Computed values

Task: estimate the r2SCAN shifted to the HSE06 gap+SOC result for monoclinic SrPbSiS₄ (P2₁/m, monoclinic).
Answer: refractive index at long wavelengths 2.49, electronic permittivity 6.19, refractive index at 589 nm 2.67, birefringence at long wavelengths 0.112, birefringence at 589 nm 0.148 and onset of direct absorption at 1 per μm 2.79 eV

Q: What does r2SCAN shifted to the HSE06 gap+SOC give for ScPoI (Pmmn)?
A: The refractive index at long wavelengths is 3.03, the electronic permittivity is 9.18, the refractive index at 589 nm is 3.35, the birefringence at long wavelengths is 0.666, the birefringence at 589 nm is 0.858 and the onset of direct absorption at 1 per μm is 1.09 eV.

Task: estimate the r2SCAN shifted to the HSE06 gap result for monoclinic Tl₂Cu₂HfS₄ (C2/m, monoclinic).
Answer: refractive index at long wavelengths 2.98, electronic permittivity 8.86, refractive index at 589 nm 3.42, birefringence at long wavelengths 0.213, birefringence at 589 nm 0.255 and onset of direct absorption at 1 per μm 1.49 eV

Q: What does r2SCAN+rVV10 shifted to the HSE06 gap give for CsKCuSb (Cmcm)?
A: The refractive index at long wavelengths is 2.55, the electronic permittivity is 6.49, the refractive index at 589 nm is 3.19, the birefringence at long wavelengths is 0.301, the birefringence at 589 nm is 1.061 and the onset of direct absorption at 1 per μm is 2.10 eV.

Task: estimate the r2SCAN shifted to the HSE06 gap result for hexagonal CsMnH₃ (P6₃/mmc, hexagonal).
Answer: refractive index at long wavelengths 1.92, electronic permittivity 3.67, refractive index at 589 nm 2.05, birefringence at long wavelengths 0.230, birefringence at 589 nm 0.303 and onset of direct absorption at 1 per μm 2.74 eV

Task: estimate the r2SCAN+rVV10 shifted to the HSE06 gap result for triclinic CH₇N₅O₃ (P1̄, triclinic).
Answer: refractive index at long wavelengths 1.62, electronic permittivity 2.63, refractive index at 589 nm 1.64, birefringence at long wavelengths 0.295, birefringence at 589 nm 0.315 and Abbe number 44

Q: What does r2SCAN shifted to the HSE06 gap give for orthorhombic Cs₃AuSi₄ (Pmmn, orthorhombic)?
A: The refractive index at long wavelengths is 2.89, the electronic permittivity is 8.36, the refractive index at 589 nm is 3.06, the birefringence at long wavelengths is 0.888, the birefringence at 589 nm is 0.841 and the onset of direct absorption at 1 per μm is 1.43 eV.

Task: estimate the r2SCAN shifted to the HSE06 gap result for chalcopyrite silver aluminum selenide (I4̄2d, tetragonal).
Answer: refractive index at long wavelengths 2.42, electronic permittivity 5.88, refractive index at 589 nm 2.59, birefringence at long wavelengths 0.055, birefringence at 589 nm 0.042 and onset of direct absorption at 1 per μm 2.50 eV
In experiments on it, the refractive index is 2.47 (chalcopyrite).

Q: What does r2SCAN shifted to the HSE06 gap give for cubic AgAl₅S₈ (F4̄3m, cubic)?
A: The refractive index at long wavelengths is 2.43, the electronic permittivity is 5.93, the refractive index at 589 nm is 2.55, the onset of direct absorption at 1 per μm is 2.60 eV, the calculated onset above band gap is 0.21 eV and the onset of direct absorption at 10 per μm is 4.72 eV.

Task: estimate the r2SCAN shifted to the HSE06 gap result for Cm2SiO4(CO3) (P-1).
Answer: refractive index at long wavelengths 1.84, electronic permittivity 3.38, refractive index at 589 nm 1.86, birefringence at long wavelengths 0.078, birefringence at 589 nm 0.081 and Abbe number 63

Task: estimate the r2SCAN+rVV10 shifted to the HSE06 gap result for monoclinic PSe₃Cl (P2₁, monoclinic).
Answer: refractive index at long wavelengths 2.37, electronic permittivity 5.62, refractive index at 589 nm 2.60, birefringence at long wavelengths 0.651, birefringence at 589 nm 0.878 and onset of direct absorption at 1 per μm 2.73 eV

Task: estimate the r2SCAN+U shifted to the HSE06 gap result for monoclinic BiCo₃O₈ (P2₁, monoclinic).
Answer: refractive index at long wavelengths 2.68, electronic permittivity 7.17, refractive index at 589 nm 3.11, birefringence at long wavelengths 0.058, birefringence at 589 nm 0.111 and onset of direct absorption at 1 per μm 2.11 eV

Q: What does r2SCAN shifted to the HSE06 gap+SOC give for monoclinic LiBiBr₄ (C2/m, monoclinic)?
A: The refractive index at long wavelengths is 2.28, the electronic permittivity is 5.19, the refractive index at 589 nm is 2.51, the birefringence at long wavelengths is 0.134, the birefringence at 589 nm is 0.217 and the onset of direct absorption at 1 per μm is 2.47 eV.

Task: estimate the r2SCAN shifted to the HSE06 gap result for MgAlVS4 (Imma).
Answer: refractive index at long wavelengths 2.41, electronic permittivity 5.82, refractive index at 589 nm 2.67, birefringence at long wavelengths 0.248, birefringence at 589 nm 0.699 and onset of direct absorption at 1 per μm 2.02 eV

Q: What does r2SCAN shifted to the HSE06 gap give for trigonal Fr₃Cm(PO₄)₂ (P3̄m1, trigonal)?
A: The refractive index at long wavelengths is 1.71, the electronic permittivity is 2.93, the refractive index at 589 nm is 1.73, the birefringence at long wavelengths is 0.026, the birefringence at 589 nm is 0.028 and the Abbe number is 64.

Q: What does r2SCAN shifted to the HSE06 gap give for monoclinic CsLuW₂O₈ (P2/c, monoclinic)?
A: The refractive index at long wavelengths is 1.99, the electronic permittivity is 3.96, the refractive index at 589 nm is 2.03, the birefringence at long wavelengths is 0.050, the birefringence at 589 nm is 0.059 and the Abbe number is 33.

Task: estimate the r2SCAN shifted to the HSE06 gap+SOC result for cubic perovskite rubidium lead trichloride (Pm3̄m, cubic).
Answer: refractive index at long wavelengths 1.98, electronic permittivity 3.90, refractive index at 589 nm 2.11, onset of direct absorption at 1 per μm 1.47 eV, calculated onset above band gap 0.12 eV and onset of direct absorption at 10 per μm 3.01 eV

Q: What does r2SCAN+rVV10 shifted to the HSE06 gap give for triclinic C₁₃H₁₅N₅O₂S (P1̄, triclinic)?
A: The refractive index at long wavelengths is 1.80, the electronic permittivity is 3.22, the refractive index at 589 nm is 1.85, the birefringence at long wavelengths is 0.455, the birefringence at 589 nm is 0.530 and the Abbe number is 18.

Task: estimate the r2SCAN+U shifted to the HSE06 gap result for LaCrF6 (Fm-3m).
Answer: refractive index at long wavelengths 1.43, electronic permittivity 2.04, refractive index at 589 nm 1.44, Abbe number 69, onset of direct absorption at 1 per μm 6.87 eV and calculated onset above band gap 0.87 eV

Task: estimate the r2SCAN shifted to the HSE06 gap result for monoclinic YAgSiS₄ (P2₁/m, monoclinic).
Answer: refractive index at long wavelengths 2.35, electronic permittivity 5.53, refractive index at 589 nm 2.46, birefringence at long wavelengths 0.111, birefringence at 589 nm 0.114 and Abbe number 16

Q: What does r2SCAN+U shifted to the HSE06 gap give for triclinic Co₂As₂O₇ (cobalt pyroarsenate) (P1, triclinic)?
A: The refractive index at long wavelengths is 1.86, the electronic permittivity is 3.48, the refractive index at 589 nm is 1.90, the birefringence at long wavelengths is 0.021, the birefringence at 589 nm is 0.022 and the Abbe number is 35.

Q: What does r2SCAN shifted to the HSE06 gap give for monoclinic ErCrO₄(OH) (P2₁/c, monoclinic)?
A: The refractive index at long wavelengths is 2.10, the electronic permittivity is 4.42, the refractive index at 589 nm is 2.19, the birefringence at long wavelengths is 0.038, the birefringence at 589 nm is 0.042 and the Abbe number is 17.

Q: What does r2SCAN shifted to the HSE06 gap give for InS (Pnnm)?
A: The refractive index at long wavelengths is 2.74, the electronic permittivity is 7.51, the refractive index at 589 nm is 3.06, the birefringence at long wavelengths is 0.325, the birefringence at 589 nm is 0.579 and the onset of direct absorption at 1 per μm is 2.55 eV.

Q: What does r2SCAN+U+rVV10 shifted to the HSE06 gap give for rhombohedral Ni₂Ge(BO₃)₂ (R3̄, rhombohedral)?
A: The refractive index at long wavelengths is 2.02, the electronic permittivity is 4.09, the refractive index at 589 nm is 2.08, the birefringence at long wavelengths is 0.015, the birefringence at 589 nm is 0.021 and the Abbe number is 25.